Calculated properties

an individual yttrium atom on otherwise adsorbate-free NiSi(010) (Pnma indexing, smallest lattice constant b) was studied in RPBE (remark: the same calculation in r2SCAN+rVV10 missed its lab check on metal adatoms; the adatom is metastable, as it's lower once it enters or rearranges the surface; the thin slab distorts; the surface is metastable, as it has a lower form), where its energy change on adsorbing an isolated atom on the surface (negative if bound) equals -5.308 eV. Within r²SCAN, Cl at the (21-31) twin boundary in hcp Ru (one solute atom per 0.93 nm²) (remark: not checked against measurements; the host has moments that may be an artifact) is found to have an energy change on moving the solute from a substitutional site in bulk Ru to the free-surface site where cleavage leaves it of -6.16 eV. Within HISS, Mg on Ga's site next to a vacancy of Ga in wurtzite GaN (P63mc) (net spin 2 μB at charge +2 and 1 μB at charge +1) (remark: the same atoms are lower as another defect; such values missed their lab check) is found to have a vertical PL energy, conduction band electron captured by the defect at q = +2 of 2.31 eV, a vertical photoionization energy for electron emission from charge state +1 of 3.84 eV, a vertical emission energy for radiative capture of a hole by the defect in charge state +1 of 0.22 eV and a vertical photoionization energy for hole emission from charge state +2 of 1.75 eV. A step kink (step edge ∥ [1-11]) on the (110) surface of NiAl (Pm-3m) (ideal (1×1) termination, via the high-index (10 7 -2) face with a kink every 11.6 Å and 8.5-Å-wide terraces, the kink whose Al count falls 0.5 below that of the crystal and its terraces) was studied in GGA-PBEsol, where its relaxation-induced lowering of the kink energy εk equals -72 meV and its number of extra broken bonds per kink relative to the straight step (2.98 Å cutoff) equals 0.67. Within r²SCAN, AlN (wurtzite), B content 8.33% and Gd content 8.33% of cation sites (zero pressure, single Al40B4Gd4N48 SQS realization, uniform (no nucleation or domain walls) switching through the layered hexagonal structure) (remark: the same calculation in r2SCAN+rVV10 missed its lab check; real films switch at far lower fields) is found to have an Ec,int from the path's maximum slope, forward direction of 31.7 MV/cm and an Ec (intrinsic, max. path slope, backward) of 34.4 MV/cm. Within r2SCAN+rVV10, the band of the rock of CH2 bonded to C and N (mixed with the rock of CH3 bonded to C; one mode per cell) at the reacting site after the step N-H* + Hf(NEtMe)4 → N-Hf(NEtMe)3* + HNEtMe on β-Si3N4(0001) functionalized with NH2 at 6.0/nm² and NH at 6.0/nm² (computational cell 1.5 nm² in area) (remark: such values missed their lab check in r2SCAN+rVV10; the product may have lower forms) is found to have a harmonic normal-mode frequency of 803 1/cm and a harmonic band position after H → D exchange of 589 1/cm. The ligand transfer F* + AlCl2(CH3) → Cl* + AlFCl(CH3), which hands Cl to a top Al atom (originally bonded to 2 O and 2 F) on surface-fluorinated α-Al2O3(0001), 10.2 F nm⁻² (periodic surface cell, 1.37 nm² in area) was studied in HSE06-D3(BJ)//r2SCAN+rVV10 (remark: not checked against measurements; the starting site has a lower form), where its adsorption energy of the unreacted molecule (negative = exothermic) equals -1.69 eV, its net reaction energy including product desorption, relative to the separated reactants equals -0.09 eV, its final-state energy before desorption, relative to the separated reactants equals -1.40 eV and its energy of the desorbed gaseous product relative to its adsorbed state equals 1.32 eV. A B interstitial defect in cubic Dy2O3 (using elemental reference phases for the atomic chemical potentials) was studied in HSE (remark: a lower state may be missing; the guest's 4f shell is frozen; not checked against measurements), where its formation energy in the -2 charge state with the Fermi level at the valence band maximum equals 13.64 eV and its formation energy in the -3 charge state with the Fermi level at the valence band maximum equals 19.08 eV.